HSE06 predicts that the Cd_Ga-Cd_Ga complex in wurtzite GaN (lowest-energy configuration for each charge state) (remark: the spin is unsure; not checked against measurements) has an algebraically smallest eigenvalue of P_ij, the elastic dipole tensor, in the +1 charge state with E_F at the valence-band edge (positive if the crystal expands) of 18.1 eV, an elastic dipole P_mid (intermediate eigenvalue, positive for outward expansion of the crystal), charge +1, E_F = VBM of 19.7 eV and a P_max(q = +1, E_F = E_VBM), largest eigenvalue of the elastic dipole tensor (positive = expansion) of 27.3 eV. r2SCAN predicts that a Zn atom (bonded to 4 O; 2.87 Å from the defect) at interstitial H (charge -1; as H on metal; nearest metals Ga at 1.5 Å, Zn at 2.1 Å, Ga at 2.7 Å, Zn at 2.9 Å and Ga at 3.1 Å) in amorphous gallium zinc oxide with an atomic Ga:Zn ratio of 1:1 (remark: not checked against measurements; a learned potential made the glass; usually not the lowest form at this charge; includes a lasting rearrangement of the glass; without the cell's charged background, about 0.2 eV higher per unit of positive charge; with the core hole its sign may differ) has a Zn 1s BE shift (initial state only) vs. mean Zn BE of the defect-free film of 0.05 eV and a Zn 1s BE shift (initial state only, same atom, defective minus pristine) of 0.34 eV. r2SCAN+rVV10//rev-vdW-DF2 predicts that the step in which adsorbed cyclo[CH2CH2CH2CH2CH2CH2CHCH] gives up H to the Al/Cu-terminated η2-CuAl(001) surface (axes b < c < a), leaving cyclo[CH2CH2CH2CHCH2CH2CHCH]* (remark: the same calculation in rev-vdW-DF2 missed its lab check) has an E_TS − E_IS, with the adsorbed reactant as initial state of 2.18 eV and an energy of the activated complex relative to the reactant in the gas phase of 0.83 eV. ωB97M-V//ωB97X-D3(BJ) gives the gas-phase dissociative ionization e⁻ + Mn(iPr-amd)2 → Mn(iPr-amd)⁺ + iPr-amd + 2 e⁻ (iPr-amd: N,N'-diisopropylacetamidinato) (remark: not checked against measurements) a thermochemical threshold at 0 K of 9.92 eV.